Hf(NEtMe)4 adsorbed on bare GaN(10-10), adsorbed without dissociation, 0.55/nm² by RPBE-D3//r²SCAN+rVV10 (remark: not checked against measurements; partly dissociated, with a bond stretched by over 18%) -> adsorption energy (negative if bound) -3.97 eV
RuCl4 on CH3-covered, Al-terminated RuAl(100) (CH3 coverage 6.5 nm⁻²), simulation cell of 1.07 nm² in the surface plane by r²SCAN+rVV10//rev-vdW-DF2 (remark: the same calculation in rev-vdW-DF2 missed its lab check on clean surfaces; the layer rearranges into a higher form than its reference, and a lower one may exist; may be bound too weakly, as this method favours another spin) -> adsorption energy E_ads (negative = bound) -2.94 eV, coverage-induced change in adsorption energy from the clean surface (positive if weaker) 4.10 eV
(CH3)2NNH2 on the Ru(0001) surface at a p-cymene precoverage of 0.6 molecules nm⁻², 1.59 nm² cell, cymene: p-cymene by r²SCAN+rVV10//rev-vdW-DF2 (remark: the same calculation in rev-vdW-DF2 missed its lab check on clean surfaces) -> adsorption energy E_ads (negative = bound) -1.75 eV
acetylacetone (enol) adsorbed on Ge(111), with one H on each top Ge atom, coverage 0.80 per nm², intact by r²SCAN+rVV10 (remark: not checked against measurements) -> adsorption energy (negative if bound) -0.36 eV
Al(C2H5)3 adsorbate on the RhAl(110) slab with mixed Al–Rh termination and a pre-existing adlayer of 3.0 CH2CHCH2 units per nm², simulation cell of 1.01 nm² in the surface plane by rev-vdW-DF2 (remark: this method missed its lab check on clean surfaces; it may split as it lands) -> adsorption energy E_ads (negative = bound) -1.03 eV, coverage-induced change in adsorption energy from the clean surface (positive if weaker) 0.71 eV
OH/β-Si3N4(0001) with 6.0 nm⁻² Si–H and 6.0 nm⁻² NH, adsorbed without dissociation, 0.67/nm² by r²SCAN+rVV10 (remark: not checked against measurements; at best metastable, as a reacted form is lower in r2SCAN+rVV10; a bond of the surface opens) -> adsorption energy (negative if bound) -1.29 eV
SiH2I2 on PF3-covered, Si-terminated NiSi2(111) (PF3 coverage 1.7 nm⁻²), simulation cell of 1.15 nm² in the surface plane by optB88-vdW//rev-vdW-DF2 (remark: the same calculation in rev-vdW-DF2 missed its lab check on clean surfaces; an adsorbed state may be short-lived) -> adsorption energy E_ads (negative = bound) -0.75 eV, coverage-induced change in adsorption energy from the clean surface (positive if weaker) -0.10 eV
C2H2 adsorbed on bare monoclinic HfO2(-111), coverage 0.76 per nm², intact by RPBE-D3//r²SCAN+rVV10 -> adsorption energy (negative if bound) -0.84 eV
CO on the (001) face of Al/Cu-terminated η2-CuAl in the b < c < a setting by optB88-vdW//rev-vdW-DF2 (remark: the same calculation in rev-vdW-DF2 missed its lab check) -> adsorption energy E_ads (negative = bound) -0.80 eV, reaction energy to form it from the gases CH4, H2O and H2 1.83 eV
C2H4 adsorbate on a substrate-free WS2 monolayer, adsorbed without dissociation, 0.72/nm² by r²SCAN+rVV10 (remark: not checked against measurements) -> adsorption energy (negative if bound) -0.19 eV
O3 adsorbed on α-cristobalite SiO2(101) with 4.9 Cl per nm², coverage 0.61 per nm², intact by rev-vdW-DF2//r²SCAN+rVV10 (remark: not checked against measurements; at best metastable, as a reacted form is lower in r2SCAN+rVV10) -> adsorption energy (negative if bound) -0.19 eV
hexafluoroacetylacetone (enol) adsorbed on bare wurtzite ZnO(10-10), adsorbed without dissociation, 0.75/nm² by ωB97M-V//r²SCAN+rVV10 (remark: not checked against measurements; at best metastable, as a reacted form is lower in r2SCAN+rVV10) -> adsorption energy (negative if bound) -2.14 eV
c-CH2CH2CH2CH2CH2CH2/Pt(111) by optB88-vdW//rev-vdW-DF2 (remark: the same calculation in rev-vdW-DF2 missed its lab check) -> adsorption energy E_ads (negative = bound) -0.86 eV, E_f (vs. CH4(g), H2(g)) 2.97 eV
CH3 adsorbed on Al-terminated γ-TiAl(110) precovered with 4.4 Al(CH3) per nm², simulation cell of 1.37 nm² in the surface plane by r²SCAN+rVV10//rev-vdW-DF2 (remark: the same calculation in rev-vdW-DF2 missed its lab check on clean surfaces; the slab's lower magnetic state isn't used) -> adsorption energy E_ads (negative = bound) -1.84 eV, coverage-induced change in adsorption energy from the clean surface (positive if weaker) -0.15 eV
HNMe2 adsorbed on bare tetragonal SrTiO3(001), TiO2-ended, adsorbed without dissociation, 0.83/nm² by HSE06-D3//r²SCAN+rVV10 (remark: the real surface's reconstruction is left out) -> adsorption energy (negative if bound) -1.62 eV
atomic F adsorbed on Al-terminated Al3Ta(110) precovered with 8.6 C per nm², 1.4 nm² cell by optB88-vdW//rev-vdW-DF2 (remark: the same calculation in rev-vdW-DF2 missed its lab check on clean surfaces; the surface itself rearranges; the layer rearranges into a lower form than its reference; an adsorbed state may be short-lived; the layer has a lower arrangement that the search missed; may include a further rebuilding of the surface) -> adsorption energy E_ads (negative = bound) -6.59 eV